Simulation summary

formula	space group	functional	remark	result
tetragonal ordered HfSi₀.₅Ge₀.₅O₄	I-4m2, tetragonal	DFT-r2SCAN	-	average volume per atom 11.2 A^3/atom
Pb3HgS2Te2	P3m1	DFT (LDA)	-	ΔEf -0.23 eV/atom
tetragonal Cd₂S₄Si	I-42m, tetragonal	SevenNet-0+D3(BJ) (machine-learned potential)	-	average volume per atom 23.9 A^3/atom
trigonal Cd₃PbSTe₃	P3m1, trigonal	PET-OMat-S+D3(BJ) (machine-learned potential)	without LO-TO splitting	highest-frequency Γ mode without LO–TO splitting 247 1/cm